Computed values

Compound; System; Functional; Remark; Hirshfeld moment of Ni [μB]; Net spin moment [μB]
Ni (single atom) / pristine free-standing graphene; saddle-point geometry for through-sheet diffusion; r2SCAN+rVV10; the spin state depends on the k-mesh; 0.00; 0